Calculated properties

HCl-modified AlN(0001) (1.0 HCl adsorbed per nm², top Al initially 75% OH-capped and 25% H<sub>2</sub>O-capped), surface unit cell of 1.00 nm² | r2SCAN+rVV10 (remark: a rebuilt layer, which a real surface needn't reach; from a provisional projection; the polar slab has an unscreened field; the starting surface has a lower form) | average N-Al back-bond ICOHP before surface modification (bonds that stay intact, surface N that receives 1 added H) -5.66 eV | average N-Al back-bond ICOHP after surface modification (unbroken bonds, surface N with 1 added H) -5.46 eV
initially clean Al(100) after adsorption of 0.8 Br atoms per nm², surface unit cell of 1.27 nm² | r2SCAN+rVV10 (remark: from a provisional projection) | mean ICOHP of the intact Al–Al back bonds before modification, for surface Al bonded to 1 Br of the added atoms -2.06 eV | mean ICOHP per intact Al–Al back bond in the modified surface, surface Al carrying 1 added Br -1.86 eV